DFT results

Crystal	Symmetry	System	Method	Remark	Result
gas-phase ligand exchange Mo(CH2CHCH2)Cp(CO)2 + Zn(C2H5)2 → Mo(C2H5)Cp(CO)2 + Zn(CH2CHCH2)(C2H5)	-	-	ωB97X-D3(BJ)	-	interatomic distance R(Mo-C) of the newly created bond in the first product 2.18 angstrom; Mayer's bond order for the new molybdenum-carbon bond in the first-listed product 0.90; Hirshfeld partial charge on the Mo atom of the first product 0.36 e; r(Zn–C) for the bond formed in the second product 1.96 angstrom; Mayer bond index for the Zn-C bond formed in the second product 1.02; Hirshfeld charge of the zinc atom in the second product 0.49 e
the reaction CH2C(C)CH* → CH2CC* + CH* on N-terminated ε-TaN(10-11)	-	-	harmonic transition-state theory on optB88-vdW//rev-vdW-DF2	the same calculation in rev-vdW-DF2 missed its lab check on barriers	decadic logarithm of the forward rate coefficient in s⁻¹ at 200 °C -1.5; decadic logarithm of the forward rate coefficient in s⁻¹ at 300 °C 1.1; decadic logarithm of the forward rate coefficient in s⁻¹ at 400 °C 3.0; log10 of the reverse rate constant in s⁻¹ at 300 °C, per site at unit coverages -13.5
gas-phase dissociation GaCpMe2 → GaCpMe + CH3	-	-	r2SCAN-D4//ωB97X-D3(BJ)	not checked against measurements	bond dissociation energy at 0 K 2.89 eV
the transition state in the aqueous oxidation of the Si-Si bond of SiH(SiH3)2-SiH3 (a cluster model of silicon) by H2SO5	-	3 further explicit waters, etchant at 1 mol/L, its parts already together, one-step oxidation; at this point: 2 Si-O bonds form, Si-Si breaks, O-O breaks and 2 H transfers	B3LYP-D4/C-PCM	-	length of the Si–Si bond to the leaving group 2.464 angstrom; imaginary frequency magnitude 576 cm⁻¹; bond-forming Si–O distance 2.652 angstrom; attack angle relative to the bond to the leaving group 47 °
reaction Rh(s) + Zn(C2H5)2(g) → RhZn(s) + 3/2 C(s) + 5/2 CH4(g)	-	-	RPBE//rev-vdW-DF2	this method missed its lab check, putting depositions too far uphill	electronic contribution to the reaction energy -2.58 eV; reaction free energy ΔG(T = 200 °C, pi = 1 bar for each gas) -3.32 eV; reaction free energy ΔG(T = 300 °C, pi = 1 bar for each gas) -3.46 eV; reaction free energy ΔG(T = 400 °C, pi = 1 bar for each gas) -3.59 eV
cubic Al	Fm-3m	cleavage along a (111) plane decorated with He interstitials, Γ_He = 3.63 nm⁻² (1 per 4 primitive 2D cells), cell charge q = 0, cleaved between atomic planes spaced by 2.30 Å	r2SCAN meta-GGA	not checked against measurements; the guests by themselves already part the crystal	change in the work of rigid separation from the pure host value, per helium atom -2.27 eV; ideal cleavage strength (rigid separation) 3.26 GPa; relative change in cohesive strength (peak traction) vs. the pure crystal -76.0 %
aqueous [SiO2(C6H4NO2)(OH)]²⁻	-	distorted tetrahedral, singlet, ligand bound by 1 ring N; ligand, in any protonation state: picolinate	B3LYP-D4/C-PCM with no outer waters	-	largest harmonic vibrational wave number ν̃ 3519 cm⁻¹
wurtzite GaN doped with 8.33% Sc on the cation sites	-	zero stress, one Ga44Sc4N48 special quasirandom structure (SQS)	r2SCAN+rVV10	-	lattice parameter a 3.205 angstrom; lattice parameter c 5.188 angstrom
gas-phase dissociative ionization e⁻ + RhMe(CO)3 → RhMe(CO)2 + CO⁺ + 2 e⁻	-	-	CCSD(T)//ωB97X-D3(BJ)	not checked against measurements	minimum energy thermochemically required for the reaction at 0 K 15.49 eV
clean RuAl(110) surface	-	surface Ru atom (bonded to H, 6 Al and 4 Ru, and to C of the adsorbate; level with the adsorbate-free surface's top heavy atom) beside reacted Sn(NMe2)4 (split into C6H18N3Sn (on Al and Ru) and C2H6N (on Al and Ru)), coverage = 1.00/nm2	r2SCAN+rVV10	other products may be lower	ruthenium–hydrogen bond length 1.86 angstrom; shortest Ru–Al bond length 2.49 angstrom; max. Ru-Al bond distance 2.75 angstrom; smallest bonded Ru–Ru distance 2.89 angstrom; max. Ru-Ru bond distance 3.00 angstrom; surface–adsorbate Ru–C bond length 2.59 angstrom
a free-standing (100) film of 8 cation layers cut from tetragonal (P42/nmc) ZrO2	-	indexed on a 3.6 × 3.6 × 5.2 Å cell, with 3 NH3 taken up on each face per 37 Å² cell	LDA on r2SCAN+rVV10 geometries	not checked against measurements; some molecules are loosely bound and turn easily; sensitive to the arrangement of H	absolute electrostatic potential energy difference between the vacuum regions on either side of the slab 0.02 eV
metathesis reaction AlF3 + Si2H6 → AlHF2 + SiH3SiH2F in the gas phase	-	-	PW6B95-D3(BJ)//ωB97X-D3(BJ)	not checked against measurements; the saddle lies below the separated products	ΔH‡(298 K) relative to separated reactants on the singlet surface 24.0 kJ mol⁻¹
reaction Ru(cyclo[C(CH2CH3)CCHCHCH])(dmpd)* → Ru(dmpd)* + cyclo[C(CH2CH3)CCHCHCH]* on Ru(10-15)	-	dmpd: 2,4-dimethylpentadienyl	r2SCAN+rVV10//rev-vdW-DF2	this method puts whole depositions too far uphill	ΔE of reaction with adsorbates at infinite separation -0.62 eV
gaseous SiPhF2⁻	-	anion of: difluoro(phenyl)silicon	ωB97M-V//ωB97X-D3(BJ)	-	ground-state multiplicity 1
zinc-blende InP	F-43m	complex of substitutional nitrogen on the phosphorus site and a phosphorus-site vacancy, defect charge +3, Cs point symmetry	PBEsol at r2SCAN's lattice	-	minimum N-In bond distance at the defect in the 64-site cell with one k-point 2.159 angstrom
amorphous In-Ga-Zn-O (In:Ga:Zn = 1:4:1)	-	O atom (of a hydroxyl; neighbours Ga at 1.94 Å (which has 5 O), In at 2.09 Å (5 O); H at 0.987 Å; 0.99 Å from the defect) at interstitial H (charge +1; as a hydroxyl; nearest metals Ga at 2.4 Å, Ga at 2.6 Å, In at 2.6 Å, Ga at 2.8 Å and Ga at 2.9 Å)	HSE06 ΔSCF on r2SCAN geometries	a learned potential made the glass; includes a lasting rearrangement of the glass; without the cell's charged background, about 0.2 eV higher per unit of positive charge	XPS chemical shift ΔEb of the O 1s level relative to its mean in the defect-free film 0.84 eV